Simulation summary

formula & space group & system & functional & remark & result \\
\hline
C2 Cs2 Pt1 & P$\bar{3}$m1, trigonal & +1.5% uniaxial strain along [0001] & PBEsol & doubtful & direction-averaged hole mass m$_h$ (harmonic mean) 0.407 m_0 \\
Mo2 Re2 S10 W1 & - & two-dimensional crystal, +2.4% biaxial strain in its plane & PBE & - & elastic strain energy 15.35 meV/atom; mean in-plane 2D stress (positive = tensile) 3.343 N/m \\